[ωB97M-V//r2SCAN+rVV10] atomic O on the (101̄0) surface of GaN whose topmost Ga and N atoms each carry one NH₂ and one H, respectively, coverage 1.01 per nm², reacted: NOH2 (with NH2 from the surface, on Ga) (remark: not checked against measurements; other products may be lower): ΔE_ads, reactive, from the gas phase (exothermic < 0) = -3.21 eV